Calculated properties

compound  space group  case  functional  result
V4CoSe8  C2/m, no. 12  -  HSE06 hybrid DFT  density of states within about 0.4 eV of the Fermi level 0.178 states/eV per atom; spin polarisation near the Fermi level 87.65 %; largest spin moment on one atom 1.741 μB
Bi3SbTe3  P21/m, no. 11  on the lattice of Bi3SbSe3  TPSS  theoretical smallest direct gap 0.419 eV
ZrPt2S2Se4  P3m1  -  rev-vdW-DF2  volume 21.4 Å³ per atom
Ba2Cu2NiO2Se2  I4/mmm, no. 139  -  r2SCAN meta-GGA  energy of formation -1.49 eV per atom